DFT results

According to PBEsol, Mg3Cd3Se2Te4 (P3m1) (+0.5% biaxial strain in the (0001) plane) (remark: doubtful) has an average high-frequency dielectric constant of 6.789 and a zero-frequency electronic refractive index (directional average) of 2.606.
According to MACE-MPA-0 (machine-learned potential), MoCu2Ag (P4/mmm) has a Voigt–Reuss–Hill shear modulus of 42.36 GPa, a Young's modulus (Voigt–Reuss–Hill average) of 116.0 GPa, an elastic stiffness coefficient c11 of 248.6 GPa, an elastic stiffness coefficient c12 of 101.8 GPa, an elastic stiffness coefficient c13 of 118.9 GPa and an elastic stiffness coefficient c33 of 167.9 GPa.
According to RPA@r2SCAN, orthorhombic HfMoVN₃ (#44) (remark: doubtful: it includes the strain energy of another functional's geometry) has a formation energy from the elements of -0.99 eV/atom.
At the r²SCAN level, InGa4P4Sb (R3m) (+2.25% shear strain between [11-20] and [1-100]) shows an elastic strain energy of 1.767 meV atom⁻¹ and a shear component of the stress tensor of 1.098 GPa.
According to optB88-vdW, tetragonal RbK₂H₂F (#139) has a computed direct band gap of 3.810 eV.
At the HSE06 level, tetragonal SrHgF₄ (#123) shows a ρ of 6.541 g/cm³, an average distance from each atom to its closest neighbor of 2.451 Å, an a of 4.031 Å, a lattice parameter c of 5.690 Å and an average nearest-neighbor distance at the 8-coordinate Sr site of 2.491 Å.
According to vdW-DF-cx, rhombohedral W₂GaC (#160) (biaxially strained by +2.4% in the (0001) plane) has a computed E_gap of 0.00 eV.
According to r²SCAN, rhombohedral TlPbTeI (#160) has a me* of 0.56 mₑ.
At the r²SCAN level, orthorhombic RhPdAg₄ (#47) shows a formation energy from the elements of 0.08 eV/atom.
At the PBEsol level, MgCdBe4Te6 (P3m1) shows an elastic stiffness coefficient c13 of 28.53 GPa, an elastic stiffness coefficient c33 of 111.0 GPa, an elastic stiffness coefficient c44 of 19.61 GPa, a νH of 0.286, a longitudinal wave velocity of the polycrystalline aggregate of 4.051 km s⁻¹ and an aggregate shear-wave velocity VS of 2.217 km s⁻¹.
At the PBEsol level, Ta3PdZn2 (P4/mmm) shows an atomic volume of 15.8 Å³/atom.
According to HSE06, B4Al3Sb4As3 (R3m) has a computed E_gap of 0.00 eV.